LaSnBO5 [#144]; DFT-HSE06; formation energy -2.51 eV/atom
Ti4Ir3 [I4/mmm]; DFT-r2SCAN; formation energy -0.83 eV/atom
CuCd2InS4 [Cm]; DFT-HSE06; formation energy -0.68 eV/atom
orthorhombic ferric molybdate; r²SCAN+U; formation energy -1.85 eV/atom [experiment: Fe2Mo3O12 (P21/c): formation enthalpy = -702 kcal/mol, or -1.79 eV/atom (298 K)]
cubic BAs [F-43m]; B3LYP; formation energy -0.04 eV/atom
La3NiSi3 [#44]; DFT-r2SCAN; formation energy -0.77 eV/atom
LiSrSb [#62]; optB86b-vdW; formation energy -1.02 eV/atom
CaAl2As2 [R-3m]; DFT-r2SCAN; formation energy -0.82 eV/atom
rosiaite (lead metaantimonate); DFT-r2SCAN; formation energy -1.55 eV/atom
Sc3RuSi3 [Pnma]; DFT-r2SCAN; formation energy -0.92 eV/atom
MgHg3S4 [#121]; r²SCAN+rVV10; formation energy -0.55 eV/atom
zinc-blende magnesium selenide; r²SCAN+rVV10; formation energy -1.45 eV/atom [experiment: MgSe (NaCl type (B1), Fm-3m): formation enthalpy = -272 kJ/mol (298 K)]
Sc6WO12 [#148]; DFT-r2SCAN; formation energy -3.57 eV/atom [experiment: formation enthalpy = -6577.2 kJ/mol]
CaLaSi4 [#119]; DFT-r2SCAN; formation energy -0.57 eV/atom
Sr2Pt6Zn3 [#167]; DFT-r2SCAN; formation energy -0.66 eV/atom
seligmannite PbCuAsS3; r²SCAN+rVV10; formation energy -0.40 eV/atom